At the DFT (PBEsol) level, BaZrS3 (Cmmm) shows a lowest optical phonon frequency at Γ (imaginary shown as negative) of 18.75 1/cm.
According to DFT (r2SCAN), the scandium niobium arsenide ScNbAs (#129) has an average volume per atom of 18.5 Å3/atom.
According to PBEsol+D3(BJ), Sr$_3$SSe$_2$ (#164) has an average volume per atom of 27.7 Å3/atom.
According to SevenNet-l3i5 (machine-learned potential), HfZrTaNbGe$_2$ (#15) has a Hill-averaged shear modulus G$_H$ of 47.22 GPa, a polycrystalline Young's modulus (Hill) of 127.8 GPa, a maximum zone-centre phonon frequency ω$_{max}$ of the modelled cell of 248.3 1/cm, a formation energy referenced to the Immm phases of Zr$_2$TaNbGe$_2$ and Hf$_2$TaNbGe$_2$ of 0.002 meV per atom, a Poisson's ratio (Voigt–Reuss–Hill average) of 0.353 and a polycrystalline longitudinal sound velocity of 4.496 km s⁻¹.
According to DFT (PBEsol), the rubidium beryllium phosphide Rb$_4$BeP$_2$ (#166) has an average volume per atom of 34.9 Å3/atom.
According to vdW-DF, Ta3GaC (Cmcm) (remark: doubtful: it includes the strain energy of another functional's geometry) has a formation enthalpy of -0.44 eV per atom.
According to HISS, Sc2Ti3Ir (R-3m) has a calculated band gap of 0.00 eV.
According to DFT (PBEsol), SiN2 (Pa-3) (-1.2% biaxial strain in the (001) plane) has a lowest optical phonon frequency at Γ (imaginary shown as negative) of 401.9 1/cm, a ⟨ε$_∞$⟩ of 5.525 and an orientationally averaged refractive index in the long-wavelength limit of 2.350.
At the DFT (PBEsol) level, Cu$_2$TlAlSeS$_3$ (#1) shows a lowest optical phonon frequency at Γ (imaginary shown as negative) of 60.81 1/cm.
According to revPBE0+SOC, the scandium yttrium nitride ScYN$_2$ (#59) has a calculated E$_g$^dir of 1.712 eV.
According to MACE-MPA-0 (machine-learned potential), LuCuO2 (R-3m) has a Hill-averaged shear modulus G$_H$ of 42.59 GPa, a polycrystalline Young's modulus (Hill) of 115.2 GPa, a single-crystal elastic constant C11 of 198.0 GPa, a single-crystal elastic constant C12 of 71.83 GPa, a single-crystal elastic constant C13 of 92.80 GPa and a single-crystal elastic constant C33 of 280.9 GPa.
According to DFT (r2SCAN), the magnesium hafnium tin oxide Mg$_4$HfSnO$_8$ (#216) has a lowest optical phonon frequency at Γ (imaginary shown as negative) of 136.4 1/cm, a mean κ$_{lat}$ (T = 300 K) of 18.85 W m-1 K-1 and an orientation-averaged phonon thermal conductivity at 300 K for isotopically pure material of 19.27 W m-1 K-1.